DFT results

beta-Si3N4 [P63/m], interstitial C, net spin 1 μB at charge +1 and 2 μB at charge 0, in a metastable form at charge 0 by HISS (remark: one vibration describes it poorly; from an extrapolated curve; such values missed their lab check) => Huang–Rhys factor for lattice relaxation after the charge-state change +1 → 0, evaluated in charge state 0 70
alpha-quartz silica [P3_221, #154], vacant Si site, net spin 0 μB at charge -2 and 1 μB at charge -3 by r²SCAN (remark: a lower electronic state was found; an unsure charge correction; one vibration describes it poorly; from an extrapolated curve; such values missed their lab check) => Huang–Rhys factor for lattice relaxation after the charge-state change -2 → -3, evaluated in charge state -3 210